Calculated properties

We ran CCSD(T)//ωB97X-D3(BJ) on the gas-phase dissociative ionization e⁻ + AsMe3 → AsMe2⁺ + CH3 + 2 e⁻ (remark: not checked against measurements) and found that its thermochemical threshold energy at 0 K is 10.60 eV.